Simulation summary

Task: estimate the optB86b-vdW result for AgAuTi₆ (No. 123) (P4/mmm ordering, 33% unlike pairs).
Answer: electronic density of states near the Fermi level (within about 0.4 eV) 1.598 states/eV per atom

Q: What does PBEsol give for Cu6SeS5 (Cm)?
A: The electronic density of states near the Fermi level (within about 0.4 eV) is 0.348 states/eV per atom.